ScBi3S6 in P21/m, at 300 K by r2SCAN+rVV10 → frequency below which phonons contribute 50% of κL 39 cm^-1, frequency below which phonons contribute 90% of κL 156 cm^-1
SnMnF6 in R-3, at 300 K by r2SCAN+U → frequency below which phonons contribute 50% of κL 52 cm^-1, frequency below which phonons contribute 90% of κL 156 cm^-1
SnCoMgO4 in Imma, at 300 K by r2SCAN+U → frequency below which phonons contribute 50% of κL 64 cm^-1, frequency below which phonons contribute 90% of κL 144 cm^-1
Cr2AgYO8 in I-4, at 600 K by r²SCAN → frequency below which phonons contribute 50% of κL 63 cm^-1, frequency below which phonons contribute 90% of κL 394 cm^-1
TaSr3NaO6 in R-3c, at 600 K by r²SCAN → frequency below which phonons contribute 50% of κL 58 cm^-1, frequency below which phonons contribute 90% of κL 183 cm^-1
rhombohedral Ca3SiO5, at 300 K by r²SCAN → frequency below which phonons contribute 50% of κL 86 cm^-1, frequency below which phonons contribute 90% of κL 161 cm^-1
AlZnLa3S7 in P63, at 300 K by r²SCAN → frequency below which phonons contribute 50% of κL 36 cm^-1, frequency below which phonons contribute 90% of κL 97 cm^-1
thiospinel Rh2CoS4 in Fd-3m, at 600 K by r²SCAN → frequency below which phonons contribute 50% of κL 68 cm^-1, frequency below which phonons contribute 90% of κL 115 cm^-1
Ba2YS3 in C2/m, at 300 K by r2SCAN+rVV10 → frequency below which phonons contribute 50% of κL 50 cm^-1, frequency below which phonons contribute 90% of κL 84 cm^-1
Cd2OTe in I-42d, at 300 K by r²SCAN → frequency below which phonons contribute 50% of κL 26 cm^-1, frequency below which phonons contribute 90% of κL 82 cm^-1
chalcopyrite SnZnSb2, at 600 K by r2SCAN+rVV10 → frequency below which phonons contribute 50% of κL 33 cm^-1, frequency below which phonons contribute 90% of κL 78 cm^-1
TiNd2O5 in Pnma, at 300 K by r²SCAN → frequency below which phonons contribute 50% of κL 49 cm^-1, frequency below which phonons contribute 90% of κL 162 cm^-1